formula, symmetry, system, theory, remark, result
3C-SiC, F-43m, "Sc on C's site, charge +1, Sc relaxed off the site, like an interstitial beside a vacancy, no free-carrier scattering, 1e20 defects/cm³", r2SCAN + T-matrix and Boltzmann transport, this method missed its lab check on dopants that give free carriers; the defect's scattering is probably a little low; may not be converged in the phonon mesh, reduction in lattice thermal conductivity at 300 K 61 %; Δ(1/κ) at 300 K 3.1 m K/kW
tetragonal IrO2, "P42/mnm, No. 136", "dissolved Al, rich limits set by the pure elements or spontaneous vacancies, ignoring other compounds", RPBE on r2SCAN geometries, the same calculation in r2SCAN missed its lab check, "equilibrium activation energy for diffusion by the Ir vacancy mechanism, relative to its most stable site (Ir-rich limit) 6.32 eV; equilibrium activation energy Q for diffusion via Ir vacancies in the O-rich limit, measured from its lowest-energy site 4.49 eV"